DFT results

ZrCu2Cd [Fm-3m]; r2SCAN meta-GGA; electronic density of states near the Fermi level (within about 0.2 eV) 0.346 states/eV per atom; Fermi velocity averaged over the Fermi surface 5.771 10⁵ m/s
Y2Au2Sn [Immm]; r2SCAN meta-GGA; electronic density of states near the Fermi level (within about 0.2 eV) 0.668 states/eV per atom; unscreened plasma energy averaged over polarisation directions 4.252 eV; bulk resistivity × MFP, directional mean 16.27 10⁻¹⁶ Ω m²
La₂ZnO₂ (lanthanum zinc oxide) [I4/mmm, no. 139]; r2SCAN meta-GGA; electronic density of states near the Fermi level (within about 0.2 eV) 0.506 states/eV per atom; G_Hill 21.39 GPa; Young's modulus E in the Hill approximation 56.95 GPa; C11 111.6 GPa; C12 42.88 GPa; C13 33.32 GPa
K [Im-3m], +2% biaxial strain in the (001) plane, other dimensions held; DFT (PBEsol); electronic density of states near the Fermi level (within about 0.2 eV) 0.753 states/eV per atom; Fermi velocity averaged over the Fermi surface 8.257 10⁵ m/s; unscreened plasma energy averaged over polarisation directions 4.163 eV; Drude plasma frequency for light polarized in the basal plane 4.165 eV; c-axis Drude plasma frequency 4.159 eV; bulk resistivity × MFP, directional mean 22.36 10⁻¹⁶ Ω m² [experiment: unstrained K (Im-3m): plasma energy 3.84 eV (300 K, extrapolated from infrared, Drude fit from infrared), plasma energy 3.9 eV; unstrained K (bcc, Im-3m): plasma energy 3.72 eV (optical)]
intermetallic In₂SnBi₂ [C2/m, no. 12], under biaxial strain of +0.5% in the (100) plane; DFT (PBEsol) (remark: doubtful); electronic density of states near the Fermi level (within about 0.2 eV) 0.463 states/eV per atom
intermetallic NbCd₃ [Pm3̄m, no. 221]; LDA+SOC; electronic density of states near the Fermi level (within about 0.2 eV) 0.442 states/eV per atom
L12 TaRh₃, -2.4% [001] uniaxial strain; DFT (PBEsol); electronic density of states near the Fermi level (within about 0.2 eV) 0.521 states/eV per atom; Fermi velocity averaged over the Fermi surface 5.369 10⁵ m/s; E(ε) − E(0) 9.031 meV atom⁻¹; uniaxial stress σ (positive in tension) -8.316 GPa
KBaTi₂O₆ (potassium barium titanium oxide) [Fm3̄m, no. 225]; GAM; electronic density of states near the Fermi level (within about 0.2 eV) 0.572 states/eV per atom; maximum site-projected spin moment 0.000 μ_B
Mo6AlGe [Pm-3]; r²SCAN+rVV10; electronic density of states near the Fermi level (within about 0.2 eV) 0.456 states/eV per atom
B8 beryllium telluride; OFR2; electronic density of states near the Fermi level (within about 0.2 eV) 0.170 states/eV per atom; Fermi velocity averaged over the Fermi surface 5.303 10⁵ m/s; energy relative to zinc blende 489.4 meV atom⁻¹
intermetallic Ta₄Au [Fmmm, no. 69], under biaxial strain of -1% in the (010) plane; HSE06 hybrid DFT; electronic density of states near the Fermi level (within about 0.2 eV) 0.684 states/eV per atom; E(ε) − E(0) 3.640 meV atom⁻¹; mean in-plane normal stress in the tension-positive convention -3.347 GPa
LaPt2As2 [I4/mmm]; HISS; electronic density of states near the Fermi level (within about 0.2 eV) 0.366 states/eV per atom
intermetallic BaAgGaSn₂ [I4̄m2, no. 119]; optB88-vdW; electronic density of states near the Fermi level (within about 0.2 eV) 0.309 states/eV per atom
ordered Hf₀.₇₅Zr₀.₂₅ [Pm3̄m, no. 221]; rSCAN; electronic density of states near the Fermi level (within about 0.2 eV) 1.414 states/eV per atom; Fermi velocity averaged over the Fermi surface 4.046 10⁵ m/s
Sn₃InO (tin indium oxide) [Pm3̄m, no. 221], under biaxial strain of -2% in the (001) plane; DFT (PBEsol); electronic density of states near the Fermi level (within about 0.2 eV) 0.412 states/eV per atom; mean in-plane normal stress in the tension-positive convention -2.625 GPa
intermetallic ScPd₂Ag [P4/mmm, no. 123]; HSE06 hybrid DFT; electronic density of states near the Fermi level (within about 0.2 eV) 0.212 states/eV per atom; Fermi velocity averaged over the Fermi surface 3.749 10⁵ m/s
Hf₂TaN (hafnium tantalum nitride) [Cmmm, no. 65]; HSE06 hybrid DFT; electronic density of states near the Fermi level (within about 0.2 eV) 0.325 states/eV per atom
BaHgBiH [P4/nmm]; r2SCAN meta-GGA; electronic density of states near the Fermi level (within about 0.2 eV) 0.191 states/eV per atom
intermetallic VAu₄ [I4/mmm, no. 139], under biaxial strain of +1.5% in the (001) plane; HSE03; electronic density of states near the Fermi level (within about 0.2 eV) 0.478 states/eV per atom; E(ε) − E(0) 2.785 meV atom⁻¹; mean in-plane normal stress in the tension-positive convention 1.634 GPa
NiAs-type ScTe [P63/mmc], +3% uniaxial strain along [11-20]; HSE06 hybrid DFT; electronic density of states near the Fermi level (within about 0.2 eV) 0.521 states/eV per atom
intermetallic MgIrGa [I4mm, no. 107], under biaxial strain of +2% in the (001) plane; r2SCAN meta-GGA; electronic density of states near the Fermi level (within about 0.2 eV) 0.437 states/eV per atom; Fermi velocity averaged over the Fermi surface 3.508 10⁵ m/s; E(ε) − E(0) 8.246 meV atom⁻¹; mean in-plane normal stress in the tension-positive convention 3.955 GPa
PbSn2ZnTe4 [C2/m]; r²SCAN+SOC; electronic density of states near the Fermi level (within about 0.2 eV) 0.140 states/eV per atom
intermetallic VOsPt₂ [P4/mmm, no. 123]; MS0; electronic density of states near the Fermi level (within about 0.2 eV) 0.567 states/eV per atom; Fermi velocity averaged over the Fermi surface 5.403 10⁵ m/s; DOS spin polarization near EF 26.77 %; maximum site-projected spin moment 1.001 μ_B
intermetallic Y₂PdAg [P4/mmm, no. 123]; rev-vdW-DF2; electronic density of states near the Fermi level (within about 0.2 eV) 0.788 states/eV per atom
BaMg2AgAu [I4mm]; r2SCAN meta-GGA; electronic density of states near the Fermi level (within about 0.2 eV) 0.464 states/eV per atom; unscreened plasma energy averaged over polarisation directions 4.636 eV; Drude plasma frequency for light polarized in the basal plane 4.907 eV; c-axis Drude plasma frequency 4.040 eV; bulk resistivity × MFP, directional mean 16.57 10⁻¹⁶ Ω m²; basal-plane resistivity scaling figure of merit (ρ0λ) 14.71 10⁻¹⁶ Ω m²
intermetallic In₂CuSn [Pm, no. 6]; WC; electronic density of states near the Fermi level (within about 0.2 eV) 0.364 states/eV per atom; Fermi velocity averaged over the Fermi surface 8.883 10⁵ m/s
intermetallic RuAu [P4/nmm, no. 129]; HSE06 hybrid DFT; electronic density of states near the Fermi level (within about 0.2 eV) 0.582 states/eV per atom; Fermi velocity averaged over the Fermi surface 5.360 10⁵ m/s
TiAgInSn [Pmmm], on the lattice of ZrAgInSn; r²SCAN+SOC; electronic density of states near the Fermi level (within about 0.2 eV) 0.502 states/eV per atom; Fermi velocity averaged over the Fermi surface 4.498 10⁵ m/s
VWS₃Se [P3m1, no. 156]; r²SCAN+rVV10; electronic density of states near the Fermi level (within about 0.2 eV) 0.119 states/eV per atom; DOS spin polarization near EF -66.99 %; maximum site-projected spin moment 1.004 μ_B
intermetallic MgCu₂Al₃ [P4/mmm, no. 123]; WC; electronic density of states near the Fermi level (within about 0.2 eV) 0.301 states/eV per atom
manganese (Mn) [R3̄m, no. 166]; r²SCAN-L; electronic density of states near the Fermi level (within about 0.2 eV) 1.425 states/eV per atom; Fermi velocity averaged over the Fermi surface 2.778 10⁵ m/s
PtTe (platinum telluride) [R3̄m, no. 166], under biaxial strain of -0.8% in the (0001) plane; HSE06+D3(BJ); electronic density of states near the Fermi level (within about 0.2 eV) 0.370 states/eV per atom; Fermi velocity averaged over the Fermi surface 10.15 10⁵ m/s; E(ε) − E(0) 1.390 meV atom⁻¹; mean in-plane normal stress in the tension-positive convention -1.340 GPa